DFT results

Task: estimate the PBE+U result for Eu5PbGe5 [P-6m2].
Answer: lattice parameter a 5.792 Å and lattice parameter c 10.56 Å